Computed values

r²SCAN run on Cd5HgS2Se4 in P1, No. 1 finished: electron band mass = 0.09 mₑ
r²SCAN run on AgGaSSe in Pc, No. 7 finished: electron band mass = 0.14 mₑ
r²SCAN run on F8LuSrY in C2, No. 5 finished: electron band mass = 0.83 mₑ
r²SCAN+D3(BJ) run on Br2CdI2Pb in C2/m, No. 12, free-standing 2D crystal, 4 layers (remark: doubtful) finished: electron band mass = 0.37 mₑ
r²SCAN run on AgBi2FO3 in P21/m, No. 11 finished: electron band mass = 0.81 mₑ
r²SCAN+rVV10 run on Al2Se3 in Cmc21 finished: electron band mass = 0.52 mₑ
r²SCAN-L run on HI2K in I4/mcm, No. 140 finished: electron band mass = 0.82 mₑ
r²SCAN run on S3SnSr in R-3, No. 148 finished: electron band mass = 0.35 mₑ
WC run on HfO8Sr4Ti in Cmmm, No. 65 (remark: doubtful) finished: electron band mass = 0.62 mₑ
PBEsol run on BaSrTe2 in R-3m, No. 166 finished: electron band mass = 0.34 mₑ
PBEsol run on Br2Pb3Te2 in P-1, No. 2 finished: electron band mass = 0.22 mₑ
PBEsol run on Cs2GeBr4ClI in I4mm finished: electron band mass = 0.28 mₑ
rVV10 run on ThSe2Cl2 in C2/m, sheet, 1 layer finished: electron band mass = 1.57 mₑ
r²SCAN+D3(BJ)-ATM run on O6Pt2Sn in C2/m, No. 12 (remark: doubtful) finished: electron band mass = 0.99 mₑ
LDA run on ZnSc2SnN4 in Pm finished: electron band mass = 0.20 mₑ
PBEsol run on S3Te4Zn7 in Imm2, No. 44 finished: electron band mass = 0.11 mₑ
PBEsol run on BaNb2O8Pb2 in R3m, No. 160 finished: electron band mass = 1.16 mₑ
LDA run on HITeZr in R3m, No. 160, free-standing 2D crystal, 1 layer finished: electron band mass = 1.22 mₑ
vdW-DF run on Cd2Cu4HfS8Sn in Amm2, No. 38 finished: electron band mass = 0.20 mₑ
PBEsol run on AlAs4S16Sc3 in I-4, No. 82 finished: electron band mass = 0.84 mₑ
r²SCAN run on Ag3AuBi4Cs8 in C2/m, No. 12 finished: electron band mass = 0.22 mₑ
TASK run on Hf2S8TiZr in Pm, No. 6 (remark: doubtful) finished: electron band mass = 0.89 mₑ
TPSS run on IrPTe in P21/c, No. 14 finished: electron band mass = 0.83 mₑ
r²SCAN run on NOSbTh2 in I-4m2, No. 119 (remark: doubtful) finished: electron band mass = 0.25 mₑ